Computed values

NiBe3 (I4/mmm) was studied in r2SCAN meta-GGA, where its calculated band gap equals 0.0 eV.